Calculated properties

Task: estimate the HSE06 ΔSCF on r2SCAN geometries result for a Zn atom (with a share of the trapped electrons; neighbours O at 1.91, 1.94 and 1.94 Å; nearest metal Zn at 2.42 Å; 3.64 Å from the defect) at interstitial H (charge -1; as a hydroxyl; nearest metals In at 2.7 Å, In at 2.8 Å, Ga at 3.2 Å, In at 3.5 Å and Zn at 3.5 Å) in a-InGaZnO4 cooled at a rate of 270 × 10¹² K/s (remark: not checked against measurements; a learned potential made the glass; it may ionize in a larger cell; metals trap two of the electrons, and in HSE06 such forms are almost never as stable as charge +1; without the cell's charged background, about 0.2 eV higher per unit of positive charge).
Answer: core-electron binding energy shift ΔCEBE of Zn 2p from the Zn mean in the defect-free film -0.68 eV

Task: estimate the r²SCAN result for a hydroxyl's O at interstitial H (charge +1) in amorphous In-Ga-O with In:Ga = 2:1 (remark: such values missed their lab check; a learned potential made the glass; some sites include a lasting rearrangement of the glass).
Answer: mean magnitude of the ¹⁷O quadrupolar coupling constant C_Q over 8 sites 5.05 MHz, lower end of the range of ¹⁷O C_Q magnitudes across 8 sites 3.44 MHz, 8-site maximum of the magnitude of C_Q = eQV_zz/h for O-17 7.31 MHz, ¹⁷O C_Q magnitude std. dev. (1σ, 8 sites) 1.16 MHz, size of the quadrupole coupling C_Q of ¹⁷O (mean over the 3 sites where it's bonded to 3 In) 4.58 MHz and average absolute ¹⁷O quadrupole coupling constant C_Q for the 3 sites where O is bonded to 1 In and 2 Ga 4.74 MHz

Task: estimate the LAK + Boltzmann transport with a constant mean free path result for AlLu2Si2 (Immm) (r2SCAN structure, axes a < b < c) (remark: the same calculation in r2SCAN missed its lab check; so anisotropic that a polycrystal's value can lie far from the mean).
Answer: ordinary low-field Hall coefficient R_H for B ∥ a at 295 K (negative for electrons) 4.53 ×10⁻¹⁰ m³/C, ordinary R_H at 295 K (H ∥ b, low-field limit, negative if electron-like) 5.78 ×10⁻¹⁰ m³/C, normal Hall coefficient at 295 K in a weak magnetic field parallel to c (negative for n-type conduction) 2.66 ×10⁻¹⁰ m³/C and orientation-averaged normal Hall coefficient at 295 K (low field, negative for n-type conduction) 4.32 ×10⁻¹⁰ m³/C

Q: What does RPBE//rev-vdW-DF2 give for SiO adsorbed on Rh(111) (remark: the same calculation in rev-vdW-DF2 missed its lab check on binding energies)?
A: The harmonic Gibbs free energy of adsorption at 10 Pa and 200 °C is -1.31 eV, the harmonic Gibbs free energy of adsorption at 10 Pa and 300 °C is -1.08 eV and the harmonic Gibbs free energy of adsorption at 10 Pa and 400 °C is -0.85 eV.

Task: estimate the r²SCAN result for Y-doped wurtzite AlN with Y on 16.7% of cation sites ((0001) film at -1% biaxial strain, one quasi-random Al40Y8N48 cell, lowest unconstrained path found for polarization reversal in 48 formula units) (remark: not checked against measurements).
Answer: energy barrier to polarisation reversal, ΔE_b 61.1 meV per formula unit

Task: estimate the LAK on r2SCAN geometries result for an H atom (neighbours Ga at 1.56 Å (which has 3 O), Zn at 1.95 Å (4 O); nearest O at 2.40 and 2.62 Å) at an O vacancy holding one H (charge 0; as H on metal; the missing O was bonded to 2 Ga and 1 Zn; nearest metals Zn at 1.6 Å, Ga at 1.9 Å, Ga at 2.2 Å, Zn at 3.3 Å and Zn at 3.6 Å) in amorphous Ga-Zn oxide (Ga:Zn = 2:1) (remark: not checked against measurements; a learned potential made the glass; this form is never the stable one in HSE06).
Answer: ¹H a_iso 6.7 MHz, principal hyperfine parameter A_ii of ¹H (smallest in magnitude) 5.1 MHz, ¹H A-tensor principal value (middle by absolute value) 5.9 MHz and ¹H A-tensor principal value (largest by absolute value) 9.1 MHz

Q: What does r2SCAN on HSE06 geometries give for a nearest-neighbor V_O–V_Ti pair in rutile TiO2 (P42/mnm) (charge -1, spin 1/2, about C1 symmetry, nucleus: O with 2 Ti at 1.98 to 2.01 Å, with the most spin) (remark: this charge is never the stable one)?
A: The oxygen-17 quadrupole coupling constant (QCC) is -13.2 MHz and the Voronoi spin population of the atom is 0.814 electrons.

Task: estimate the LAK on r2SCAN geometries result for a Ga atom (bonded to 4 O; 3.15 Å from the defect) at interstitial H (charge -1; as a hydroxyl; nearest metals In at 2.4 Å, In at 2.7 Å, In at 2.7 Å, In at 2.8 Å and In at 3.0 Å) in amorphous In-Ga oxide (In:Ga = 1:2) (remark: such values missed their lab check; a learned potential made the glass; it may ionize in a larger cell; metals trap two of the electrons, and in HSE06 such forms are almost never as stable as charge +1; includes a lasting rearrangement of the glass).
Answer: C_Q(⁷¹Ga) -6.1 MHz

Q: What does r2SCAN+rVV10 give for a 3-atom Rh cluster on bare NiSi(010), in the setting Pnma, whose b is the shortest axis (lowest form found, including any reaction with the surface) (remark: may include a change of the surface itself; it reacts with the surface, and a lower structure may well be missing; the thin slab distorts; the surface is metastable, as it has a lower form)?
A: The minimum intra-cluster Rh-Rh bond length is 2.83 Å, the nearest-neighbour distance to surface Si is 2.29 Å, the net atomic charge summed over the cluster, Bader method is -2.48 e, the total Hirshfeld spin moment of the cluster is 0.0 μ_B and the binding energy of the cluster to the surface, relative to the free cluster in the same frozen geometry (positive if bound) is 17.59 eV.

Task: estimate the HSE06 on r2SCAN+rVV10 geometries result for wurtzite-type GaN with zinc substituted on 16.7% and silicon on 16.7% of the cation sites (stress-free, one quasi-random Ga32Zn8Si8N48 cell, uniform polarization reversal through the layered hexagonal structure).
Answer: computed band-gap energy (at the transition state) 2.55 eV

Q: What does HSE06-D3(BJ)//r2SCAN+rVV10 give for the etch step (*Ge)(*GeH)(*Si)SiF + HF(g) + H2O(g) → (*Ge)(*GeH)SiF2 + *SiH + H2O(g) (HF breaking the Si-Si back bond, with H2O as the proton's relay) on hydrogen-passivated Si0.5Ge0.5(100)-2×1 surface with a single H bonded to every dimer atom (at the Si that starts bonded to F at 1.61, Si at 2.36, Ge at 2.40 and Ge at 2.46 Å, whose 2.36 Å bond breaks, 1.22 nm² cell) (remark: not checked against measurements; one random arrangement of the alloy)?
A: The total adsorption energy of the two co-adsorbed reactants (negative for exothermic adsorption) is -0.84 eV, the energy of reaction for infinitely separated reactants and products is -0.75 eV, the ΔE (separated reactants → adsorbed products) is -1.07 eV and the energy required to desorb the volatile reaction product is 0.31 eV.

Q: What does GGA-PBEsol give for PbLi3 (Fm-3m) (r2SCAN structure)?
A: The product of bulk resistivity and electron mean free path, ρ₀λ, for constant mean free path is 12.8 ×10⁻¹⁶ Ω m².